Task: estimate the PET-OMAD-S (machine-learned potential) result for Mg₁₂As₆BiP (R-3m, #166).
Answer: cell volume per atom 24.0 Å³/atom

Q: What does GGA-PBEsol give for the (11-20) surface of NbSi2C3 (P3m1) (7.9 Å film)?
A: The average nearest-neighbor distance is 1.872 Å, the z_max − z_min of the slab's atomic positions is 6.505 Å and the minimum nearest-neighbour distance is 1.787 Å.

Q: What does GGA-PBEsol give for v_Si⁰ in CSi₂O₆ (C2, #5) (calculated in a cell of 36 atoms)?
A: The average nearest-neighbor outward relaxation at the defect site is -0.127 Å and the displacement d_max of the most displaced host atom is 0.336 Å.

Q: What does r²SCAN+D3(BJ) give for Sb₄SSe₃Te₂ (Cm, #8) (remark: doubtful)?
A: The conduction-band effective mass is 0.78 m0.

Q: What does GGA-PBEsol give for v_B⁰ (site 2 of 3) in hP12-tungsten diboride (P6₃/mmc, #194) (calculated in a cell of 48 atoms)?
A: The average DOS within approximately ±0.4 eV of the Fermi level is 0.276 states/eV per atom.

Task: estimate the GGA-PBEsol result for the (110) surface of PbBi (P4/mmm, #123) (7.5 Å slab) (remark: doubtful: it includes the strain energy of another functional's geometry).
Answer: surface energy 0.51 J/m^2

Task: estimate the GGA-PBEsol result for La_Na in NaCu₂ (Fd-3m, #227) (1 out of 8).
Answer: average DOS within approximately ±0.4 eV of the Fermi level 0.347 states/eV per atom

Q: What does PBE+D3(BJ) give for Mo_W in NbWSe₂Te₂ (P3m1, #156) (1 out of 4)?
A: The unit-cell edge length a is 3.455 Å, the unit-cell parameter c is 13.10 Å, the average of the 6 shortest interatomic distances from the doping site is 2.641 Å and the atomic volume change ΔΩ/Ω0 is -0.086 %.

Task: estimate the PW91 result for v_In⁰ in Cu₂InGaO₄ (P-3m1, #164) (32-atom simulation cell, with respect to the elemental phases) (remark: doubtful: it includes the strain energy of another functional's geometry).
Answer: defect formation enthalpy ΔHf 5.49 eV

Q: What does GGA-PBEsol give for HfSiO₄ (hafnium(IV) silicate) (I4₁md, #109)?
A: The reciprocal of the direction-averaged inverse hole effective mass is 1.745 m0.

Task: estimate the GGA-PBE result for v_As⁰ in Ga₂AlP₂As (P3m1, #156) (24-atom simulation cell, with respect to the elemental phases) (remark: doubtful: it includes the strain energy of another functional's geometry).
Answer: defect formation enthalpy ΔHf 3.26 eV

Task: estimate the r²SCAN result for Sc3BIn (R-3m) (remark: doubtful).
Answer: average DOS within approximately ±0.4 eV of the Fermi level 0.713 states/eV per atom

Task: estimate the PBE+SOC result for the (001) surface of MgAg2 (Immm) (17.7 Å film) (remark: doubtful: it includes the strain energy of another functional's geometry).
Answer: surface energy 1.12 J/m^2

Task: estimate the GGA-PBEsol result for the (11-20) surface of AuAg (P-6m2, #187) (10.1 Å slab).
Answer: average nearest-neighbor distance 2.783 Å, z_max − z_min of the slab's atomic positions 8.526 Å and minimum nearest-neighbour distance 2.728 Å

Q: What does CHGNet 0.3.0 (machine-learned potential) give for the (111) surface of Au₃Cu (Pm-3m, #221) (6.9 Å slab)?
A: The surface energy is 0.40 J/m^2.

Q: What does rev-vdW-DF2 give for In_Sn in SnMoSe₄ (P-6m2, #187) (1 out of 4)?
A: The average DOS within approximately ±0.4 eV of the Fermi level is 0.300 states/eV per atom.

When CuO (C2/c) is measured, the work function is 5.34 eV (photoelectric threshold of semiconductor, surface possibly not fully clean).
Q: What does GGA-PBEsol give for the (101) surface of CuO (copper monoxide) (P4₂/mmc, #131) (10.1 Å slab)?
A: The E_vac − EF is 5.51 eV.

Q: What does GGA-PBEsol give for Sb substituting for Si in α-quartz SiO2 (P3121) (11.1% Sb)?
A: The unit-cell parameter c is 5.389 Å, the average of the 4 shortest interatomic distances from the doping site is 1.971 Å and the atomic volume change ΔΩ/Ω0 is 6.601 %.

Experimentally, Fe (fcc, Fm-3m) has a mean surface energy of 2.2 J/m².
Task: estimate the EAM (force field) result for the (110) surface of fcc elemental iron (Fm-3m, #225) (4.9 Å slab).
Answer: surface energy 2.38 J/m^2

Q: What does GGA-PBE give for the (100) surface of ZrTiO₄ (zirconium titanate) (I-4m2, #119) (3.9 Å slab) (remark: doubtful: it includes the strain energy of another functional's geometry)?
A: The surface energy is 0.55 J/m^2.

Task: estimate the GGA-PBEsol result for v_Ca⁰ (11-fold site) in Ca₃SiO (Imma, #74) (calculated in a cell of 30 atoms).
Answer: average nearest-neighbor outward relaxation at the defect site 0.087 Å and displacement d_max of the most displaced host atom 0.387 Å

Task: estimate the LDA result for CaSn₃Ta₄O₁₄ (R-3m, #166) (remark: doubtful).
Answer: reciprocal of the direction-averaged inverse hole effective mass 0.832 m0

Task: estimate the GGA-PBE result for MoReS₄ (C2/m, #12) (remark: doubtful: it includes the strain energy of another functional's geometry).
Answer: E_form -0.63 eV/atom

Q: What does r²SCAN give for Ba substituting for K in K2TaNbO6 (Fm-3m) (1 in 8)?
A: The unit-cell edge length a is 8.019 Å, the average of the 12 shortest interatomic distances from the doping site is 2.819 Å and the atomic volume change ΔΩ/Ω0 is 1.008 %.